{"formula": "M'-LuTaO4", "sg": "P2/c", "case": "+0.5% uniaxial strain along [010]", "xc": "PBEsol", "hole mass (harmonic mean over directions) [m_e]": 1.976, "energy relative to the unstrained cell [meV/atom]": 0.054, "uniaxial stress, positive in tension [GPa]": 0.577}
{"formula": "Os4GeSi3", "sg": "R3", "xc": "PBE", "hole mass (harmonic mean over directions) [m_e]": 1.050}
{"formula": "Sr2Ta2O7", "sg": "Fd-3m", "case": "on the lattice of Ca2Ta2O7", "xc": "revPBE", "hole mass (harmonic mean over directions) [m_e]": 1.299}
{"formula": "Na2PtH4", "sg": "I4/mmm", "xc": "PBEsol", "remark": "doubtful", "hole mass (harmonic mean over directions) [m_e]": 2.011}
{"formula": "Zr2GeSiO8", "sg": "P3", "case": "under uniaxial strain of +1.5% in the [11-20] direction, other dimensions fixed", "xc": "PBEsol", "hole mass (harmonic mean over directions) [m_e]": 2.215, "energy relative to the unstrained cell [meV/atom]": 0.832, "uniaxial stress, positive in tension [GPa]": 0.982}
{"formula": "B2NP", "sg": "Amm2", "xc": "r²SCAN", "remark": "doubtful", "hole mass (harmonic mean over directions) [m_e]": 0.450}
{"formula": "Sc3InN4", "sg": "C2/m", "case": "+1.5% uniaxial strain along [001], other dimensions held", "xc": "PBE", "hole mass (harmonic mean over directions) [m_e]": 0.481, "energy relative to the unstrained cell [meV/atom]": 3.074, "uniaxial stress, positive in tension [GPa]": 5.484}
{"formula": "HgZn5S6", "sg": "P3m1", "case": "constrained to the Cd5HgS6 lattice", "xc": "r²SCAN", "hole mass (harmonic mean over directions) [m_e]": 0.485}
{"formula": "NbTa3O10", "sg": "Pm", "xc": "LDA+U", "remark": "doubtful", "hole mass (harmonic mean over directions) [m_e]": 4.667}
{"formula": "Ta2LiRbO6", "sg": "R32", "case": "at 5 GPa", "xc": "GLLB-SC", "hole mass (harmonic mean over directions) [m_e]": 2.105}
{"formula": "Ti2SrBaO6", "sg": "Pmm2", "case": "+0.8% [001] uniaxial strain", "xc": "PBEsol", "remark": "doubtful", "hole mass (harmonic mean over directions) [m_e]": 1.175}
{"formula": "In2YLuO6", "sg": "Imm2", "xc": "r²SCAN+D3(BJ)", "hole mass (harmonic mean over directions) [m_e]": 1.307}